Within r2SCAN ΔSCF on r2SCAN+rVV10 geometries, a surface F atom (bonded to Hf; 0.4 Å below the adsorbate-free surface's top heavy atom) beside intact adsorbed N2H4 on fluorinated monoclinic HfO₂(1̄11) with a surface F density of 18.3 × 10¹⁴ cm⁻² (coverage = 0.76/nm2) (remark: its lab check passed, but had no case like this; the surface is metastable, as it has a lower form; a bond of the surface opens) is found to have a F 1s binding energy (referenced to the vacuum level of the adsorbate-free surface, calibrated to one measured line) of 691.17 eV. A surface F atom (bonded to Si of the adsorbate; level with the adsorbate-free surface's top heavy atom) beside reacted SiH3(NiPr2) (split into C6H16FNSi (with F from the slab, with no bond to the surface) and H (on Si)) on F-covered Si(100)-p(2×1) with all dimers doubly occupied (one F per dimer Si) (coverage = 0.85/nm2) was studied in r2SCAN ΔSCF on r2SCAN+rVV10 geometries (remark: its lab check passed, but had no case like this; other products may be lower), where its F 1s binding energy (referenced to the vacuum level of the adsorbate-free surface, calibrated to one measured line) equals 691.44 eV. Within PBEsol ΔSCF on r2SCAN+rVV10 geometries, an F atom (bonded to 3 La of the surface) of reacted XeF2 (split into Xe (with no bond to the surface) and 2 × F (on La)) on hydroxylated (0001) slab of hexagonal La₂O₃ (OH coverage: 10.0 nm⁻²) (coverage = 0.83/nm2) (remark: its lab check passed, but had no case like this; one of several forms of this termination; the surface is metastable, as it has a lower form; other products may be lower; a little less sure, as it converged slowly) is found to have a F 1s binding energy (referenced to the vacuum level of the adsorbate-free surface, calibrated to one measured line) of 687.45 eV. Within HSE06 ΔSCF on r2SCAN+rVV10 geometries, an F atom (bonded to Ge of the surface; F-surface Ge 1.80 Å) of reacted XeF2 (split into Xe (with no bond to the surface) and 2 × F (on Ge)) on H-covered Ge(100)-p(2×1) with all dimers doubly occupied (one H per dimer Ge) (coverage = 0.78/nm2) (remark: its lab check passed, but had no case like this; other products may be lower) is found to have a F 1s binding energy (referenced to the vacuum level of the adsorbate-free surface, calibrated to one measured line) of 688.48 eV.